DFT results

According to rev-vdW-DF2, H atom transfer from adsorbed SiH$_{2}$Cl to the Si-terminated (112) surface of tetragonal MoSi$_{2}$, leaving SiHCl* (remark: not checked against measurements) has a reaction energy with each species adsorbed separately of -0.34 eV.

At the rev-vdW-DF2 level, CH$_{3}$N(CH$_{2}$)NH$_{2}$ on the (0001) surface of cobalt shows a q$_{ads}$ (Bader) of -0.24 e, a change in work function due to adsorption of one adsorbate per 0.85 nm² of -1.66 eV and a highest unscaled harmonic adsorbate frequency ω$_{max}$ of 3346 1/cm.

According to ωB97X-D3(BJ), gaseous SiF2(NH3) (name: amminedifluorosilicon) has a Si Hirshfeld charge of 0.18 e, a partial charge per F atom (Hirshfeld) of -0.25 e and a Hirshfeld charge on the NH3 ligand of 0.32 e.

According to transition-state theory on r2SCAN+rVV10, B2H6 adsorbed on a-Si$_{3}$N$_{4}$ with 4.3 NH$_{2}$/nm² and 4.3 NH/nm² (1.16 nm² periodic slab, gas held at 10 Pa) (remark: not checked against measurements; one patch of a glass that a learned potential made; the slab has a lower form) has a log₁₀ of the equilibrium fractional surface coverage of the undissociated molecule at 250 °C, reactions excluded of -7.4.

At the HSE06-D3(BJ)//r2SCAN+rVV10 level, the reaction SiHCl3(g) → SiCl3* + H* (dissociative adsorption) at the two atoms of the upper terrace's last dimer (bare Si and bare Si) on clean Si(001)-2×1 with rebonded SB steps (4.73 nm² cell) (remark: not checked against measurements; the steps were kept buckled, though a level form with spins is lower in some methods) shows an adsorption energy before reaction (negative if bound) of -0.62 eV and an overall reaction energy, from the separated reactants to the product of -2.53 eV.

At the harmonic transition-state theory on r2SCAN+rVV10//rev-vdW-DF2 level, the dissociation of adsorbed W(C$_{2}$H$_{5}$)F$_{4}$ into adsorbed W(C$_{2}$H$_{5}$)F$_{3}$ and F on W(110) (remark: the same calculation in rev-vdW-DF2 missed its lab check on barriers; no saddle, as the path falls straight to the products) shows a 200 °C forward rate constant, log10(k/s⁻¹) of 12.8, a 300 °C forward rate constant, log10(k/s⁻¹) of 12.8, a 400 °C forward rate constant, log10(k/s⁻¹) of 12.9 and a log10 of the reverse reaction rate per site in s⁻¹ at unit coverages and 300 °C of 7.9.

According to a collision-limit estimate on ωB97M-V//PBE0-D3(BJ), the gas-phase reaction GeCl2(NHMe2) → GeCl2 + HNMe2 (remark: not checked against measurements) has a log10 of the upper limit to the high-pressure-limit rate constant (s⁻¹) at 200 °C of 6.3, a log10 of the upper limit to the high-pressure-limit rate constant (s⁻¹) at 300 °C of 8.4 and a log10 of the upper limit to the high-pressure-limit rate constant (s⁻¹) at 400 °C of 9.9.

According to LDA on r2SCAN+rVV10 geometries, a vacuum-separated ZrO$_{2}$ (101) slab containing 12 cation planes and constructed from the non-centrosymmetric orthorhombic structure (space group Pca2_1) (polar along c, F⁻ addition (positive face) paired with O-to-F exchange (negative face), 1 of each per cell, in-plane area 37 Å²) (remark: not checked against measurements) has a surface energy γ (mean of both faces, relative to the crystal and free HF and H2O at 0 K) of 1.15 J/m², an excess energy over the bulk monoclinic (P21/c) polymorph and free HF and H$_{2}$O molecules at 0 K of 262.5 meV per cation, an energy of the parent bulk crystal relative to the bulk monoclinic (P21/c) phase of 40.1 meV per cation and a vacuum level on the side the polarization points toward minus that on the opposite side of -0.53 eV.

According to PBEsol (partly with r2SCAN force constants), InAs (remark: the host's gap nearly or wholly closes in this functional) has a frequency of the highest phonon mode of 7.01 THz, a speed of sound of the slow TA branch averaged over all directions of 2.04 km s⁻¹, a speed of sound of the fast TA branch averaged over all directions of 2.38 km s⁻¹ and a direction-averaged v$_{LA}$ of 4.09 km s⁻¹.

According to HSE06 + Boltzmann transport with a constant mean free path, hexagonal Bi$_{2}$Tl in P6/mmm, No. 191 (relaxed using the r2SCAN functional) (remark: the same calculation in r2SCAN missed its lab check; without dispersion, so weakly bound layers or chains may lie too far apart; the lattice has imaginary phonons at 295 K in one or more functionals; a component's sign depends on the scattering that is assumed) has an ordinary Hall coefficient for B ∥ a and ω$_{cτ}$ ≪ 1 at 295 K (R$_{H}$ < 0 for electrons) of -0.830 ×10⁻¹⁰ m³/C, a normal Hall coefficient at 295 K in a weak magnetic field parallel to c (negative for n-type conduction) of -3.83 ×10⁻¹⁰ m³/C and a low-field ordinary Hall constant at 295 K, averaged over field directions (positive if hole-like) of -1.83 ×10⁻¹⁰ m³/C.

According to CCSD(T)//ωB97X-D3(BJ), the gas-phase dissociation ClF5 → ClF4 + F (remark: not checked against measurements) has a 0 K bond dissociation energy of 1.76 eV.

According to CCSD(T)//ωB97X-D3(BJ), electron-impact ion-pair formation from gas-phase CHFCl$_{2}$ giving CHFCl⁺ and Cl⁻ (remark: not checked against measurements) has a thermochemical threshold E$_{th}$(0 K) of 8.29 eV.

According to rev-vdW-DF2//r2SCAN+rVV10, acetic acid adsorbed on hydroxylated wurtzite ZnO(0001), with 5.6 bridging OH per nm² (non-dissociative adsorption, θ = 0.92 nm⁻²) (remark: not checked against measurements; the slab has an unscreened polarization field; at best metastable, as a reacted form is lower in r2SCAN+rVV10; a bond of the surface opens) has an adsorption energy E$_{ads}$ (negative = exothermic) of -1.13 eV.

At the r²SCAN level, the Hf–vacancy complex (HfAl–VAl) in AlN (ground-state configuration along the migration path) (remark: a rival form or path lies close; not checked against measurements) shows a relaxation volume (charge state -2, electron reservoir at the VBM) of 9.9 Å3 and a relaxation volume (charge state -2, electron reservoir at the CBM) of -3.6 Å3.

At the rev-vdW-DF2 level, Si adatom layer on Si-terminated TaSi$_{2}$(10$\bar{1}$2) (in-plane cell area 1.53 nm²) shows an electron work function at a surface coverage of 0.7 nm⁻² of 5.01 eV, a mean Bader partial charge summed over each adsorbate, at 0.7 adsorbates per square nanometer of 0.05 e, an electron work function at a surface coverage of 3.9 nm⁻² of 5.02 eV, a mean Bader partial charge summed over each adsorbate, at 3.9 adsorbates per square nanometer of -0.09 e, an electron work function at a surface coverage of 5.9 nm⁻² of 4.92 eV and a mean Bader partial charge summed over each adsorbate, at 5.9 adsorbates per square nanometer of -0.10 e.

According to LAK on r2SCAN geometries, an O atom (bonded to 1 Ga and 2 Zn; 1.78 Å from the defect) at interstitial H (charge +1; as a hydroxyl; nearest metals Ga at 2.4 Å, Zn at 2.6 Å, In at 2.6 Å, Ga at 2.7 Å and Zn at 2.9 Å) in amorphous In-Ga-Zn oxide (In:Ga:Zn = 1:3:2) (remark: such values missed their lab check; a learned potential made the glass) has a ¹⁷O QCC (C_Q) of -3.25 MHz.

According to HSE06 on r2SCAN geometries, an O atom (bonded to 2 In, 1 Ga and 1 Zn at 1.85 to 2.27 Å) in InGaZnO$_{4}$ (amorphous, quench rate = 270 K/ps) (quenched structure 3, no defects) (remark: such values missed their lab check; a learned potential made the glass) has a ¹⁷O QCC (C_Q) of -2.27 MHz.

At the PBEsol at r2SCAN's lattice level, Ge on Al's site next to interstitial H in α-Al2O3 in R-3c (charge -2, C3 symmetry, local vibrational mode: the 2nd highest of 2, a bend or wag of H across its bonds to Ge and Al, 2-fold degenerate) shows a wave number within the harmonic approximation of 1144 1/cm.

According to LDA, HfO$_{2}$:Nd (12.5 cat%) in the monoclinic P21/c phase with compensating V_O on 3.12% of sites (0 GPa, Hf$_{28}$Nd$_{4}$O$_{62}$ quasirandom supercell, single configuration) (remark: not checked against measurements; 4f levels left out) has a calculated bandgap energy (counting any defect levels) of 3.70 eV.

At the r2SCAN+rVV10 level, the reaction AsH3(g) → AsH2* + H* (dissociative adsorption) at the two atoms of one dimer (bare Ge and bare Ge) on clean 2×1 surface of pseudomorphic Si$_{0.5}$Ge$_{0.5}$(001) with the Si in-plane lattice parameter (in-plane strain −2.0%) (A = 2.36 nm² per surface cell) (remark: one random arrangement of the alloy) shows a TS distance between the As and Ge atoms that become bonded of 2.47 Å, a TS distance between the H and Ge atoms that become bonded of 2.00 Å, a TS bond length of the As–H bond that is cleaved of 1.70 Å and a lower bound on ν‡ (imaginary mode, absolute value) of 862 1/cm.

At the rev-vdW-DF2 on r2SCAN+rVV10 geometries level, one NH3 molecule in H-free amorphous silicon oxycarbide with 9 at.% C (Si$_{42}$C$_{10}$O$_{64}$ model) (most favorable site in one cell, center to nearest glass atom 2.38 Å before insertion, shortest contact after insertion 1.97 Å for N–Si) (remark: not checked against measurements; the glass is a bond-switching model; for the intact gas, which may also react with the glass) shows an incorporation energy relative to the isolated gas species (negative if bound) of -1.24 eV.

According to rev-vdW-DF2, OH-for-Se substitution in a free-standing octahedral (1T) ZrSe$_{2}$ monolayer has a most stable charge state for E$_{F}$ at midgap of 1 e.

At the r²SCAN level, a Ga atom (bonded to 5 O; to 4 O without the defect; 2.41 Å from the defect) at interstitial H (charge -1; as a hydroxyl; nearest metals Ga at 2.4 Å, In at 2.8 Å, In at 2.9 Å, In at 3.1 Å and Ga at 3.1 Å) in amorphous oxide with a metal composition of In:Ga:Zn = 3:2:1 (remark: such values missed their lab check; a learned potential made the glass; metals trap two of the electrons, and in HSE06 such forms are almost never as stable as charge +1; includes a lasting rearrangement of the glass) shows a ⁷¹Ga quadrupole coupling constant (C_Q) of -10.3 MHz and an EFG tensor asymmetry of 0.22.

According to harmonic transition-state theory on r2SCAN+rVV10//rev-vdW-DF2, the reaction AlH3(N(CH3)3)* → AlH2(N(CH3)3)* + H* on Al/Sc-terminated Al3Sc(111) precovered with 10.3 Sc per nm² (1.16 nm² cell) (remark: the same calculation in rev-vdW-DF2 missed its lab check on clean surfaces' barriers; the saddle has no imaginary mode on a rigid slab; may include the slab's own magnetism; may be too fast, as any rise to the separated fragments isn't counted) has a base-10 logarithm of the reactive sticking coefficient at 300 °C of 0.0.